DFT results

TiSb$_{3}$S$_{8}$ (R-3m), temp. 600 K
functional: r2SCAN+rVV10
remark: metallic, and in good metals electrons carry most of the heat; the lattice part leaves out scattering by electrons, so may be too high
phonon thermal conductivity in the a direction inside one 100 nm grain: 2.6 W/mK
intragrain lattice thermal conductivity along b for a grain size of 100 nm: 2.6 W/mK
c-axis κ$_{ph}$ within one 100 nm crystallite: 0.59 W/mK

indium pyrosilicate (In$_{2}$Si$_{2}$O$_{7}$) (Fd-3m)
functional: r2SCAN
gravimetric heat capacity (T = 300 K): 0.475 J/(g K)

mercury amide chloride (Hg(NH$_{2}$)Cl) (Pmma), conduction electrons
functional: r2SCAN with spin–orbit coupling
300 K Seebeck coefficient when doped to 1e+18 carriers per cubic centimeter: -428 μV/K
300 K Seebeck coefficient when doped to 1e+19 carriers per cubic centimeter: -235 μV/K
300 K Seebeck coefficient when doped to 1e+20 carriers per cubic centimeter: -80 μV/K

BaCaAgBi (F-43m)
functional: r2SCAN+rVV10
d$_{NN}$(Ba–Bi): 3.47 angstrom
d$_{NN}$(Ca–Ag): 3.47 angstrom